DFT results

| compound | symmetry | system | method | remark | result |
|---|---|---|---|---|---|
| orthorhombic lanthanum scandate | Pnma, No. 62 | Mg_{La} defect | r2SCAN with HSE06 band edges | - | unpaired electrons (charge +1) 0.00; unpaired electrons (charge 0) 1; unpaired electrons (charge -1) 0.00 |
| RbYS2 | R-3m, No. 166 | Rb_{Y} defect | r2SCAN+rVV10 with HSE06 band edges | further charges may be stable | unpaired electrons (charge -1) 1; unpaired electrons (charge -2) 0.00 |
| olivine-type Mg2SiS4 | Pnma | Al on Mg's site, site 4a at 0 0 0 | r2SCAN with HSE06 band edges | further charges may be stable | unpaired electrons (charge +1) 0.00; unpaired electrons (charge 0) 1 |
| Ca2TiO4 | Pnma, No. 62 | substitutional vanadium on the Ti site | r2SCAN with HSE06 band edges | - | unpaired electrons (charge +1) 0.00; unpaired electrons (charge 0) 1; unpaired electrons (charge -1) 2 |